At the DFT-r2SCAN level, a neutral Nb vacancy in ZrTiNbN3 [I4mm] (30-atom cell) shows a mean outward shift of the defect site's first shell of neighbours of 0.052 Å and a largest shift of a host atom of 0.149 Å.
At the optB88-vdW level, Nb8CN4 [P4/mmm] shows a formation energy of -0.97 eV/atom.
According to optPBE-vdW, the CaNi2P4 (010) surface [Fddd] (11.5 Å thick film) has a work function of 4.13 eV.
According to DFT-r2SCAN, neutral antisite Y on the In sublattice (Y_In) in BaYIn2 [P4/mmm] (32-atom supercell) has a mean outward shift of the defect site's first shell of neighbours of 0.006 Å and a largest shift of a host atom of 0.274 Å.
According to r2SCAN+D4, the CdHg2SeTe2 (010) surface [Cmc21] (11.7 Å thick film) has an electron affinity of 4.44 eV.
At the DFT-r2SCAN level, the pyrite-type MgTe2 (110) surface [Pa-3] (12.4 Å thick film) shows a mean distance to the nearest neighbour of 2.809 Å, a distance between the film's outermost nuclei of 12.48 Å and a shortest distance between two atoms of 2.759 Å.
According to DFT-r2SCAN, TaPd2 [Fmmm] has a density of states within about 0.4 eV of the Fermi level of 0.469 states/eV per atom, a shear modulus (Hill average) of 61.55 GPa, a Young's modulus (Hill average) of 169.2 GPa, a Poisson's ratio (Hill average) of 0.375, a longitudinal speed of sound in a polycrystal of 4.717 km/s and a transverse speed of sound in a polycrystal of 2.111 km/s.
At the PET-OMat-S (machine-learned potential) level, MnAgAl2 [P4/mmm] shows a volume of 14.8 Å³/atom.